* PdSi₃Sr (I4mm, #107), (100) slab, 8.5 Å film: DFT (PBEsol) surface formation energy 0.99 J/m2
* Pb₂SSe₂Sn (P3̄m1, #164), (112̄0) slab, 6.3 Å film: HSE06 hybrid DFT (remark: doubtful: it includes the strain energy of another functional's geometry) surface formation energy 0.53 J/m2
* BaIr (P6₃/mmc, #194), (112̄0) slab, 10.9 Å film: PET-OMat-S (machine-learned potential) surface formation energy 0.58 J/m2
* AlAu (Pnma, #62), (100) slab, 6.2 Å film: HSE06 hybrid DFT (remark: doubtful: it includes the strain energy of another functional's geometry) surface formation energy 1.18 J/m2
* AsAu₂PSr₂ (P6̄m2, #187), (112̄0) slab, 4.4 Å film: r2SCAN meta-GGA surface formation energy 0.83 J/m2
* As₂Ni₂U (P4/nmm, #129), (100) slab, 8.3 Å film: HSE06 hybrid DFT (remark: doubtful: it includes the strain energy of another functional's geometry) surface formation energy 0.96 J/m2
* Fe₄NiPt₃ (P4/mmm, #123), (110) slab, 3.8 Å film: DFT (PBEsol) surface formation energy 2.48 J/m2
* SnTi₂V (P4/mmm, #123), (110) slab, 4.7 Å film: DFT-LDA (remark: doubtful: it includes the strain energy of another functional's geometry) surface formation energy 1.78 J/m2
* HfRhCuZn (F-43m), (110) surface, 4.4 Å film: MACE-MPA-0 (machine-learned potential) surface formation energy 1.31 J/m2
* InGa3Al2N6 (C2), (100) surface, 4.8 Å film: optPBE-vdW (remark: doubtful: it includes the strain energy of another functional's geometry) surface formation energy 2.17 J/m2
* Al₃Mn₂Ni (P4/mmm, #123), (101) slab, 8.0 Å film: DFT (PBEsol) surface formation energy 2.29 J/m2
* Al₂Au₂Zn (Pmmn, #59), (010) slab, 4.3 Å film: DFT (PBEsol) surface formation energy 1.04 J/m2
* IrSiTe (P21/c), (010) surface, 12.5 Å film: DFT-LDA (remark: doubtful: it includes the strain energy of another functional's geometry) surface formation energy 1.65 J/m2
* Cl₅Fr₂OW (I4mm, #107), (100) slab, 14.3 Å film: r²SCAN+rVV10 surface formation energy 0.20 J/m2
* TaNbC2 (R3m), (11-20) surface, 6.2 Å film: DFT (PBEsol) surface formation energy 3.56 J/m2
* NaORb (P4/nmm, #129), (100) slab, 4.0 Å film: HSE06 hybrid DFT surface formation energy 0.15 J/m2
* AgNiO2 (C2/m), (100) surface, 5.2 Å film: r²SCAN+rVV10 (remark: doubtful: it includes the strain energy of another functional's geometry) surface formation energy 0.32 J/m2
* Y2Pt4InAl (P-3m1), (10-10) surface, 3.8 Å film: HSE06 hybrid DFT (remark: doubtful: it includes the strain energy of another functional's geometry) surface formation energy 1.83 J/m2
* AgAu (Pmma, #51), (001) slab, 10.0 Å film: EAM (force field) surface formation energy 1.19 J/m2
* Cu₂La (I4₁/amd, #141), (100) slab, 11.9 Å film: SG4 (remark: doubtful: it includes the strain energy of another functional's geometry) surface formation energy 1.20 J/m2
* InPtSr (P2₁3, #198), (001) slab, 3.5 Å film: HSE06 hybrid DFT (remark: doubtful: it includes the strain energy of another functional's geometry) surface formation energy 0.77 J/m2
* CoNiRu (C2/m, #12), (100) slab, 10.5 Å film: HISS (remark: doubtful: it includes the strain energy of another functional's geometry) surface formation energy 1.90 J/m2
* CuAlSe2 (R3m), (11-20) surface, 5.9 Å film: r²SCAN+rVV10 surface formation energy 0.49 J/m2
* BaIrO₆Sb (P312, #149), (112̄0) slab, 5.3 Å film: r²SCAN+D3(BJ) (remark: doubtful: it includes the strain energy of another functional's geometry) surface formation energy 1.04 J/m2